Task: estimate the LDA result for Ta3NbO10 (Pm) (+1.2% biaxial strain in the (001) plane).
Answer: lattice parameter a 5.689 Å, unit-cell edge length b 3.563 Å, cell parameter along the c axis 11.72 Å, density ρ 5.562 g cm⁻³, mean nearest-neighbour distance 1.848 Å and minimum distance from Ta to its nearest neighbors 1.801 Å

Q: What does GLLB-SC give for SiO2 (C2)?
A: The computed band gap is 10.30 eV.
As measured, SiO2 (phase not stated) has a band gap of 9.0 eV (indirect).